DFT results

- I-substituted H:Si(100)-(2×1) (5.1 I/nm² replacing H, originally one H per dimer atom), recoil ejection of I from the surface, outermost I atom with 1 I-Si bond to the surface, 4.136 eV recoil along the outward surface normal, 1.18 nm² cell, 0 K, single trajectory: r²SCAN molecular dynamics normal component of the I kinetic energy after 22.79 fs 3.38 eV, normal component of the I kinetic energy after 44.79 fs 2.47 eV, normal component of the I kinetic energy after 73.39 fs 1.52 eV, normal component of the I kinetic energy after 112.99 fs 0.75 eV, normal component of the I kinetic energy after 165.79 fs 0.50 eV